DFT results

## CdSr4O5 (cadmium strontium oxide) in C2/m
PET-MAD-S 1.6 (machine-learned potential) results
lowest optical-branch frequency at the BZ center (negative for an imaginary mode): 72.56 1/cm

## ordered GeS0.25Se0.25Te0.5 in C2/m
SevenNet-0 (machine-learned potential) results
lowest optical-branch frequency at the BZ center (negative for an imaginary mode): -116.5 1/cm

## ordered Mg0.5Zn0.5S in P-4m2
SevenNet-l3i5 (machine-learned potential) results
lowest optical-branch frequency at the BZ center (negative for an imaginary mode): 102.1 1/cm

## BaScGa2O6 (barium scandium gallium oxide) in R-3
MACE-MPA-0 (machine-learned potential) results
lowest optical-branch frequency at the BZ center (negative for an imaginary mode): 63.95 1/cm